Calculated properties

Calculations on Mn2FeSe4 (space group I-42m) with DFT-r2SCAN yield an energy of formation of -0.60 eV/atom.
Calculations on B2 Be5 F16 (space group P-4) with DFT-r2SCAN yield an energy of formation of -3.30 eV/atom.
With DFT-r2SCAN, we obtain for Ni3Ga7 (space group Im-3m) a density of 7.54 g/cm³, an energy above competing phases of 12 meV/atom, a cohesive energy of 3.69 eV/atom and a states at Fermi level of 0.21 per eV per atom.
Calculations on antifluorite rubidium(I) oxide (space group Fm-3m) with r2SCAN+rVV10 yield an energy of formation of -1.12 eV/atom. Experimentally, it has a formation enthalpy of -339 kJ/mol, or -1.17 eV/atom (298 K).
Calculations on NpAs (space group Fm-3m) with DFT-PBE yield a density of 10.45 g/cm³, an energy above competing phases of -96 meV/atom, a cohesive energy of 4.78 eV/atom and a states at Fermi level of 3.93 per eV per atom.
Calculations on Cu4 P10 Sn1 (space group R3m) with DFT-r2SCAN yield a volume of 18.1 Å³/atom.
Calculations on Au1 La1 Sn1 (space group P6_3/mmc) with DFT-r2SCAN yield a density of 9.34 g/cm³, an energy above competing phases of 28 meV/atom, a cohesive energy of 4.47 eV/atom and a states at Fermi level of 0.42 per eV per atom.
Calculations on ullmannite-type IrSbSe with r2SCAN+rVV10 yield a net moment of 0.00 μB/atom.